DFT results

Formula & Symmetry & Case & Functional & V_PBEsol [Å^3/atom] & E_f (PBEsol) [eV per atom] & Highest PBEsol on-site magnetic moment [μB] \\
\hline
tetragonal Mn15FeV4N20 & P4/m & compare: mixture & DFT (PBEsol) & 8.43 & -0.451 & 2.65 \\